{"compound": "clean Si(100)-p(2×2) surface with asymmetric dimers", "system": "surface Si atom (bonded to 3 Si, and to O of the adsorbate; 0.3 Å below the adsorbate-free surface's top heavy atom) beside reacted SOCl2 (split into OS (on Si) and 2 × Cl (on Si)), at a coverage of 0.85/nm²", "method": "r²SCAN ΔSCF on r²SCAN+rVV10 geometries", "remark": "its lab check passed, but had no case like this; other products may be lower", "Si 2p3/2 XPS peak position on a binding-energy scale zeroed at the adsorbate-free surface's vacuum level and calibrated with one measured line [eV]": 105.10, "Si 2p3/2 BE shift from the substrate signal [eV]": 0.86, "Si 2p3/2 BE shift from the substrate line (initial-state part only) [eV]": 0.61, "final-state (screening) contribution to the Si 2p3/2 binding energy shift from the substrate line [eV]": 0.25}
{"compound": "dehydrated amorphous SiO2 surface exposing strained silicon atoms and bearing 1.4 free OH groups per square nanometer", "system": "Si atom (in Cl3Si; bonded to 3 Cl, and to O of the surface) of reacted SiCl4 (split into Cl3Si (on O) and Cl (on Si)), at a coverage of 0.69/nm²", "method": "PBEsol ΔSCF on r²SCAN+rVV10 geometries", "remark": "its lab check passed, but had no case like this; one small patch, and a learned potential made the glass; the surface is metastable, as it has a lower form; other products may be lower", "Si 2p3/2 XPS peak position on a binding-energy scale zeroed at the adsorbate-free surface's vacuum level and calibrated with one measured line [eV]": 109.20, "Si 2p3/2 BE shift from the substrate signal [eV]": 0.63}